Calculated properties

According to r²SCAN ΔSCF, an O atom (neighbours Zn at 1.85 Å (which has 3 O), Zn at 1.97 Å (5 O), In at 2.09 Å (5 O); 2.97 Å from the defect) at an O vacancy (charge +2; the missing O was bonded to 2 In, 1 Ga and 1 Zn; nearest metals Zn at 2.5 Å, In at 2.5 Å, Ga at 2.7 Å, In at 2.8 Å and Zn at 3.1 Å) in am-InGaZnO₄ (remark: not checked against measurements; a learned potential made the glass; without the cell's charged background, about 0.2 eV higher per unit of positive charge) has an O 1s XPS binding energy shift vs. the mean over O atoms in the defect-free film of -0.29 eV.